crystal & symmetry & case & method & result \\
\hline
Ba2PbB6O12 & R-3 & - & HSE06 hybrid DFT & theoretical least direct gap 5.55 eV; theoretical band gap with spin-orbit coupling 4.96 eV \\
Li₇Pt₂Bi₃ & No. 164 & - & r²SCAN+D4 & net moment 0.00 μB/atom \\
La₄Bi₂O₉ & No. 1 & - & r2SCAN meta-GGA & net moment 0.00 μB/atom \\
cubic pyrochlore calcium pyroniobate(211) surface & - & - & r2SCAN meta-GGA & surface energy 1.33 J/m2 \\
Na₁₂BiNb₃O₁₆ & No. 160 & - & r2SCAN meta-GGA & density 4.30 g/cm³; energy above competing phases 6 meV/atom; cohesive energy 4.70 eV/atom \\
Sc₂O₂Se & No. 11 & - & HSE06 hybrid DFT & theoretical band gap 2.99 eV \\
pyrite-type MgSe₂ & No. 205 & - & r²SCAN+rVV10 & volume 22.2 Å³/atom \\
BaGe4O9 & Pca21 & - & HSE06 hybrid DFT & theoretical least direct gap 5.17 eV; theoretical band gap with spin-orbit coupling 5.17 eV \\
PbIn₁₆Se₇S₁₆ & No. 35 & - & r2SCAN meta-GGA & electronic permittivity by r2SCAN 5.12 \\
CuMg4O5 & P-1 & (110) surface & r²SCAN+U & ionization energy 5.15 eV \\
Ga₄SbAs₃(101̄0) surface & No. 156 & - & r²SCAN+rVV10 & surface energy 0.65 J/m2 \\
BaPt₂Zn₂ & No. 139 & - & r2SCAN meta-GGA & net moment 0.00 μB/atom \\